We ran GFN1-xTB (tight binding) on Ga3AlSbAs3 (space group #156) (remark: without LO-TO splitting) and found that its ω_max(Γ) is 314 cm⁻¹.
When Sc2CoIn (space group P4/mmm) (-1.5% biaxial strain in the (100) plane) is calculated with v2-sregTM, the net magnetization is 0.2 μB per atom.
We ran PBEsol on HfTi2GeO8 (space group Cmmm) and found that its softest optical mode frequency at q = 0 (negative if unstable) is -54.67 cm⁻¹.
We ran DD-RSH-CAM+SOC on FrAu3S2 (space group #164) (at the lattice parameters of FrAg3S2) and found that its theoretical Eg is 3.0 eV.
When CsRbHCl (space group R3m) is calculated with LDA, the formation energy from the elements is -1.3 eV/atom.
We ran PBEsol on RuAl3 (space group P-3m1) (remark: doubtful) and found that its average Fermi velocity is 5.576 10⁵ m/s.
When ZrPt2S2Te4 (space group #156) is calculated with rVV10, the incompressibility is 45 GPa.
When SnGe2Si3N8 (space group #166) is calculated with PBEsol, the mean atomic volume is 10 A^3/atom.